| Compound | Symmetry | Functional | Remark | Result |
|---|---|---|---|---|
| Ga2PdPtCa | P4/nmm, No. 129 | PET-OMAD-S (machine-learned potential) | - | Hill shear modulus 19.61 GPa; Young's modulus (Voigt–Reuss–Hill average) 55.23 GPa; elastic stiffness c11 118.5 GPa; elastic stiffness c12 77.15 GPa; elastic stiffness c13 100.7 GPa; elastic stiffness c33 137.8 GPa |
| InAu2Mg3 | P4/mmm, No. 123 | PET-MAD-S 1.6 (machine-learned potential) | - | Hill shear modulus 18.39 GPa; Young's modulus (Voigt–Reuss–Hill average) 50.31 GPa; elastic stiffness c11 82.73 GPa; elastic stiffness c12 57.05 GPa; elastic stiffness c13 58.77 GPa; elastic stiffness c33 64.62 GPa |
| Pt2Pd7 | P-62m | PET-OMAD-S (machine-learned potential) | - | Hill shear modulus 45.24 GPa; Young's modulus (Voigt–Reuss–Hill average) 126.6 GPa; elastic stiffness c11 287.2 GPa; elastic stiffness c12 198.2 GPa; elastic stiffness c13 139.7 GPa; elastic stiffness c33 357.2 GPa |
| Cu4Ge2Te3Se3 | P1 | MACE-MPA-0 (machine-learned potential) | - | Hill shear modulus 17.12 GPa; Young's modulus (Voigt–Reuss–Hill average) 45.70 GPa; maximum phonon frequency at Γ (simulation cell) 227.4 cm-1; excess enthalpy over a mechanical mixture of Cmc21 Cu2GeSe3 and Cmc21 Cu2GeTe3 -1.080 meV/atom; Hill-averaged Poisson ratio 0.335; polycrystalline longitudinal elastic wave velocity vl 3.495 km/s |
| Au4Co16Ti3Sc | P-43m, No. 215 | SevenNet-0 (machine-learned potential) | - | Hill shear modulus 42.68 GPa; Young's modulus (Voigt–Reuss–Hill average) 117.8 GPa; maximum phonon frequency at Γ (simulation cell) 302.9 cm-1; excess enthalpy over a mechanical mixture of F-43m TiCo4Au and F-43m ScCo4Au 0.769 meV/atom; Hill-averaged Poisson ratio 0.380; polycrystalline longitudinal elastic wave velocity vl 4.659 km/s |
| Al4CuNi | P-3m1, No. 164 | MACE-MPA-0 (machine-learned potential) | - | Hill shear modulus 33.70 GPa; Young's modulus (Voigt–Reuss–Hill average) 90.67 GPa; elastic stiffness c11 121.8 GPa; elastic stiffness c12 77.09 GPa; elastic stiffness c13 72.03 GPa; elastic stiffness c33 215.6 GPa |
| FeRb2H4 | I4/mmm, No. 139 | MACE-MPA-0 (machine-learned potential) | - | Hill shear modulus 5.83 GPa; Young's modulus (Voigt–Reuss–Hill average) 15.59 GPa; elastic stiffness c11 21.80 GPa; elastic stiffness c12 13.05 GPa; elastic stiffness c13 10.68 GPa; elastic stiffness c33 31.23 GPa |
| Hf2Ta3Nb3C8 | C2/m | PET-OMat-S (machine-learned potential) | - | Hill shear modulus 177.0 GPa; Young's modulus (Voigt–Reuss–Hill average) 438.8 GPa; Hill-averaged Poisson ratio 0.239 |
| Ga5N2PAs2 | R3m, No. 160 | PET-OMat-S (machine-learned potential) | - | Hill shear modulus 41.64 GPa; Young's modulus (Voigt–Reuss–Hill average) 106.5 GPa; elastic stiffness c11 129.4 GPa; elastic stiffness c12 54.32 GPa; elastic stiffness c13 44.96 GPa; elastic stiffness c33 181.5 GPa |
| Ni7Ge | P-6m2, No. 187 | PET-OMat-S (machine-learned potential) | - | Hill shear modulus 64.14 GPa; Young's modulus (Voigt–Reuss–Hill average) 173.0 GPa; elastic stiffness c11 289.8 GPa; elastic stiffness c12 158.1 GPa; elastic stiffness c13 122.1 GPa; elastic stiffness c33 329.8 GPa |
| Hf3GeN2 | P63/mmc, No. 194 | MACE-MPA-0 (machine-learned potential) | - | Hill shear modulus 91.46 GPa; Young's modulus (Voigt–Reuss–Hill average) 237.0 GPa; elastic stiffness c11 301.6 GPa; elastic stiffness c12 132.3 GPa; elastic stiffness c13 150.0 GPa; elastic stiffness c33 274.1 GPa |
| ordered Ga0.2Al0.8N | I-4, No. 82 | PET-OMat-S+D3(BJ) (machine-learned potential) | - | Hill shear modulus 121.9 GPa; Young's modulus (Voigt–Reuss–Hill average) 302.6 GPa; elastic stiffness c11 327.1 GPa; elastic stiffness c12 110.2 GPa; elastic stiffness c13 147.1 GPa; elastic stiffness c33 291.5 GPa |
| Ru3Nb2Ti | P-3m1, No. 164 | PET-OMAD-S (machine-learned potential) | - | Hill shear modulus 52.98 GPa; Young's modulus (Voigt–Reuss–Hill average) 147.6 GPa; elastic stiffness c11 310.8 GPa; elastic stiffness c12 194.6 GPa; elastic stiffness c13 183.5 GPa; elastic stiffness c33 324.9 GPa |
| AuCs2Br7 | I4/mmm, No. 139 | GGA-PBEsol | - | Hill shear modulus 5.54 GPa; Young's modulus (Voigt–Reuss–Hill average) 14.66 GPa; elastic stiffness c11 22.66 GPa; elastic stiffness c12 19.83 GPa; elastic stiffness c13 1.10 GPa |
| CdAlInO4 | Imma | r²SCAN | - | Hill shear modulus 62.00 GPa; Young's modulus (Voigt–Reuss–Hill average) 165.1 GPa; excess enthalpy over a mechanical mixture of Fd-3m CdIn2O4 and Fd-3m CdAl2O4 33.87 meV/atom; Hill-averaged Poisson ratio 0.331; polycrystalline longitudinal elastic wave velocity vl 6.272 km/s; transverse sound velocity vt of the polycrystalline aggregate 3.150 km/s |
| ordered Sr0.5Ca0.5PtSi0.5Ge2.5 | Amm2, No. 38 | MACE-MPA-0 (machine-learned potential) | - | Hill shear modulus 27.27 GPa; Young's modulus (Voigt–Reuss–Hill average) 73.05 GPa; maximum phonon frequency at Γ (simulation cell) 298.5 cm-1; excess enthalpy over a mechanical mixture of Amm2 Sr2Pt2SiGe5 and Amm2 Ca2Pt2SiGe5 -0.088 meV/atom; Hill-averaged Poisson ratio 0.339; polycrystalline longitudinal elastic wave velocity vl 3.889 km/s |
| ordered CaNbSn0.5Ge0.5 | Cmcm, No. 63 | PET-MAD-S 1.6 (machine-learned potential) | - | Hill shear modulus 38.09 GPa; Young's modulus (Voigt–Reuss–Hill average) 95.81 GPa; maximum phonon frequency at Γ (simulation cell) 244.9 cm-1; excess enthalpy over a mechanical mixture of I4/mmm CaNbGe and I4/mmm CaNbSn 22.52 meV/atom; Hill-averaged Poisson ratio 0.258; polycrystalline longitudinal elastic wave velocity vl 4.665 km/s |
| TaNa2CsSe2S2 | Fmm2, No. 42 | MACE-MPA-0 (machine-learned potential) | - | Hill shear modulus 7.82 GPa; Young's modulus (Voigt–Reuss–Hill average) 20.09 GPa; maximum phonon frequency at Γ (simulation cell) 403.9 cm-1; excess enthalpy over a mechanical mixture of I-42m CsNa2TaS4 and I-42m CsNa2TaSe4 -7.243 meV/atom; Hill-averaged Poisson ratio 0.284; polycrystalline longitudinal elastic wave velocity vl 2.642 km/s |
| AlGa4N2AsP2 | Pm, No. 6 | SevenNet-l3i5 (machine-learned potential) | - | Hill shear modulus 32.80 GPa; Young's modulus (Voigt–Reuss–Hill average) 87.48 GPa; maximum phonon frequency at Γ (simulation cell) 605.8 cm-1; excess enthalpy over a mechanical mixture of R3m Ga4AlN2P3 and R3m Ga4AlN2As3 4.810 meV/atom; Hill-averaged Poisson ratio 0.334; empirical-model Hv 4.953 GPa |
| Al5Co4Ru | P4/mmm, No. 123 | PET-OMat-S (machine-learned potential) | - | Hill shear modulus 105.0 GPa; Young's modulus (Voigt–Reuss–Hill average) 263.2 GPa; elastic stiffness c11 269.5 GPa; elastic stiffness c12 130.2 GPa; elastic stiffness c13 126.7 GPa; elastic stiffness c33 296.5 GPa |
| Fe4YAs2 | P42/mnm, No. 136 | r²SCAN | doubtful | Hill shear modulus 21.97 GPa; Young's modulus (Voigt–Reuss–Hill average) 62.27 GPa; elastic stiffness c11 172.1 GPa; elastic stiffness c12 79.29 GPa; elastic stiffness c13 109.2 GPa; elastic stiffness c33 206.5 GPa |
| ordered Cd0.5Hg0.5S0.5Se0.5 | Cm, No. 8 | PET-OMAD-S (machine-learned potential) | - | Hill shear modulus 14.58 GPa; Young's modulus (Voigt–Reuss–Hill average) 40.16 GPa; maximum phonon frequency at Γ (simulation cell) 266.7 cm-1; excess enthalpy over a mechanical mixture of R3m Hg2SSe and R3m Cd2SSe 6.200 meV/atom; Hill-averaged Poisson ratio 0.377; polycrystalline longitudinal elastic wave velocity vl 3.344 km/s |
| Al5P2Sb3 | I-4m2 | SevenNet-l3i5 (machine-learned potential) | - | Hill shear modulus 26.42 GPa; Young's modulus (Voigt–Reuss–Hill average) 69.17 GPa; elastic stiffness c11 96.58 GPa; elastic stiffness c12 36.97 GPa; elastic stiffness c13 47.61 GPa; elastic stiffness c33 85.80 GPa |
| H2HgNCl | Pmma, No. 51 | HSE06+D3 | - | Hill shear modulus 10.91 GPa; Young's modulus (Voigt–Reuss–Hill average) 29.64 GPa; Hill-averaged Poisson ratio 0.359 |
| CuAgBaS2 | Cmme, No. 67 | MACE-MPA-0 (machine-learned potential) | - | Hill shear modulus 13.37 GPa; Young's modulus (Voigt–Reuss–Hill average) 36.68 GPa; maximum phonon frequency at Γ (simulation cell) 358.4 cm-1; Hill-averaged Poisson ratio 0.371; polycrystalline longitudinal elastic wave velocity vl 3.482 km/s; transverse sound velocity vt of the polycrystalline aggregate 1.575 km/s |
| FeZrHf2 | Cmc21, No. 36 | SevenNet-0 (machine-learned potential) | - | Hill shear modulus 12.92 GPa; Young's modulus (Voigt–Reuss–Hill average) 37.14 GPa; maximum phonon frequency at Γ (simulation cell) 191.3 cm-1; excess enthalpy over a mechanical mixture of Cmcm Zr3Fe and Cmcm Hf3Fe -1.179 meV/atom; Hill-averaged Poisson ratio 0.437; polycrystalline longitudinal elastic wave velocity vl 3.300 km/s |
| ordered MoS0.5Se0.5Te | Cm, No. 8 | PET-MAD-S 1.6+D3(BJ) (machine-learned potential) | - | Hill shear modulus 24.52 GPa; Young's modulus (Voigt–Reuss–Hill average) 59.38 GPa; Hill-averaged Poisson ratio 0.211 |
| Ga6PSb3As2 | C2, No. 5 | PET-OMat-S (machine-learned potential) | - | Hill shear modulus 33.84 GPa; Young's modulus (Voigt–Reuss–Hill average) 83.58 GPa; maximum phonon frequency at Γ (simulation cell) 305.4 cm-1; excess enthalpy over a mechanical mixture of C2 Ga6PAs5 and C2 Ga6PSb5 26.20 meV/atom; Hill-averaged Poisson ratio 0.235; empirical-model Hv 5.110 GPa |
| SnCdCl6 | R-3, No. 148 | MACE-MPA-0 (machine-learned potential) | - | Hill shear modulus 11.07 GPa; Young's modulus (Voigt–Reuss–Hill average) 26.98 GPa; elastic stiffness c11 26.60 GPa; elastic stiffness c12 4.26 GPa; elastic stiffness c13 13.13 GPa; elastic stiffness c33 36.39 GPa |
| Ca4AuSnN2 | Amm2 | PET-MAD-S 1.6 (machine-learned potential) | - | Hill shear modulus 30.66 GPa; Young's modulus (Voigt–Reuss–Hill average) 77.21 GPa; Hill-averaged Poisson ratio 0.259; polycrystalline longitudinal elastic wave velocity vl 4.353 km/s; transverse sound velocity vt of the polycrystalline aggregate 2.482 km/s; Debye temperature from elastic constants 297.6 K |
| GaInAuCa | C2/m, No. 12 | PET-OMat-S (machine-learned potential) | - | Hill shear modulus 27.71 GPa; Young's modulus (Voigt–Reuss–Hill average) 71.38 GPa; Hill-averaged Poisson ratio 0.288; polycrystalline longitudinal elastic wave velocity vl 3.455 km/s; transverse sound velocity vt of the polycrystalline aggregate 1.885 km/s; Debye temperature from elastic constants 221.9 K |
| Ir3RuLa2 | P63/mmc, No. 194 | PET-OMat-S (machine-learned potential) | - | Hill shear modulus 57.38 GPa; Young's modulus (Voigt–Reuss–Hill average) 153.7 GPa; elastic stiffness c11 260.9 GPa; elastic stiffness c12 114.5 GPa; elastic stiffness c13 111.0 GPa; elastic stiffness c33 240.9 GPa |